1. (11-1)-oriented BCs3P2 surface (space group No. 15): DFT-r2SCAN surface energy σ 0.17 J m⁻²
2. (101)-oriented EuLi2S4Si surface (space group No. 121): DFT-r2SCAN surface energy σ 0.62 J m⁻²